Computed values

Crystal & Space group & Theory & Remark & Result \\
\hline
SrCu$_2$O$_3$ & Cmmm, no. 65 & r2SCAN & - & maximum magnetic moment on an individual atom 0.51 μB; magnetization 0.00 T; energetic preference for ferromagnetism over the lowest-lying alternative ordering -105 meV per magnetic atom \\
Fe4Pt & I4/m & r2SCAN & - & maximum magnetic moment on an individual atom 2.97 μB; magnetization 2.20 T; abs((N_↑ − N_↓)/(N_↑ + N_↓)) at E$_F$ 54 %; energetic preference for ferromagnetism over the lowest-lying alternative ordering 126 meV per magnetic atom \\
Ta$_3$VO$_8$ & Cm, no. 8 & r2SCAN & - & maximum magnetic moment on an individual atom 1.86 μB; magnetization 0.00 T; abs((N_↑ − N_↓)/(N_↑ + N_↓)) at E$_F$ 0.00 %; energetic preference for ferromagnetism over the lowest-lying alternative ordering -20 meV per magnetic atom \\
CsCl-type ThBi & - & r2SCAN & the magnetic order is undecided & maximum magnetic moment on an individual atom 0.40 μB; magnetization 0.15 T; abs((N_↑ − N_↓)/(N_↑ + N_↓)) at E$_F$ 3 %; energetic preference for ferromagnetism over the lowest-lying alternative ordering 2 meV per magnetic atom \\
Y$_2$FeC$_4$ & Ibam, no. 72 & r2SCAN & - & maximum magnetic moment on an individual atom 0.51 μB; magnetization 0.00 T; abs((N_↑ − N_↓)/(N_↑ + N_↓)) at E$_F$ 0.00 %; energetic preference for ferromagnetism over the lowest-lying alternative ordering -5 meV per magnetic atom \\
UNi4Pt & F-43m & r2SCAN & - & maximum magnetic moment on an individual atom 0.80 μB; magnetization 0.02 T; abs((N_↑ − N_↓)/(N_↑ + N_↓)) at E$_F$ 67 % \\
Mn$_7$GeN$_2$ & P4/mmm, no. 123 & r2SCAN+rVV10 & - & maximum magnetic moment on an individual atom 4.05 μB; magnetization 0.24 T; abs((N_↑ − N_↓)/(N_↑ + N_↓)) at E$_F$ 19 %; energetic preference for ferromagnetism over the lowest-lying alternative ordering -123 meV per magnetic atom \\
Ca$_3$InV$_4$(PO$_4$)$_8$ & Cm, no. 8 & r2SCAN+U & the magnetic order is undecided & maximum magnetic moment on an individual atom 1.46 μB; magnetization 0.10 T; energetic preference for ferromagnetism over the lowest-lying alternative ordering 0.0 meV per magnetic atom \\
perovskite CaMoO$_3$ & - & r2SCAN+U+rVV10 & - & maximum magnetic moment on an individual atom 1.01 μB; magnetization 0.00 T; energetic preference for ferromagnetism over the lowest-lying alternative ordering -65 meV per magnetic atom \\
Ag16CuHg7Si8O32 & P2 & r2SCAN & the magnetic order is undecided & maximum magnetic moment on an individual atom 0.65 μB; magnetization 0.01 T; energetic preference for ferromagnetism over the lowest-lying alternative ordering 0.0 meV per magnetic atom \\
Fe$_3$Co$_5$ & Cmmm, no. 65 & r2SCAN & - & maximum magnetic moment on an individual atom 3.05 μB; magnetization 2.35 T; abs((N_↑ − N_↓)/(N_↑ + N_↓)) at E$_F$ 58 %; energetic preference for ferromagnetism over the lowest-lying alternative ordering 140 meV per magnetic atom \\
Ba$_7$MnW$_8$O$_{32}$ & P1, no. 1 & B3LYP & the magnetic order is undecided & maximum magnetic moment on an individual atom 4.23 μB; magnetization 0.07 T \\
Ba8LaCr7F40 & P1 & r2SCAN+U & the magnetic order is undecided & maximum magnetic moment on an individual atom 2.38 μB; magnetization 0.04 T; energetic preference for ferromagnetism over the lowest-lying alternative ordering -1 meV per magnetic atom \\
Ti$_5$Hg$_3$ & Cmmm, no. 65 & r2SCAN & - & maximum magnetic moment on an individual atom 1.08 μB; magnetization 0.54 T; abs((N_↑ − N_↓)/(N_↑ + N_↓)) at E$_F$ 14 %; energetic preference for ferromagnetism over the lowest-lying alternative ordering 12 meV per magnetic atom \\
Li$_4$Ni$_3$Fe$_3$Sn$_2$O$_{16}$ & Cm, no. 8 & r2SCAN+U & - & maximum magnetic moment on an individual atom 3.97 μB; magnetization 0.49 T; energetic preference for ferromagnetism over the lowest-lying alternative ordering -8 meV per magnetic atom \\
U$_3$Pt$_3$Sb$_4$ & I$\bar{4}$3d, no. 220 & r2SCAN & - & maximum magnetic moment on an individual atom 2.14 μB; magnetization 0.00 T; energetic preference for ferromagnetism over the lowest-lying alternative ordering -14 meV per magnetic atom \\